According to revPBE0, RbK3Au2P2 (Pm, #6) has a calculated largest eigenvalue gap in the neighborhood of the Fermi level of 2.251 eV and a calculated HOMO-LUMO energy gap ΔEHL of 2.251 eV. At the HSE06 level, the (100) face of YCo2Ga2 (P4/nmm, #129) (film 6.0 angstroms in thickness) shows a calculated band gap Eg of 0.00 eV.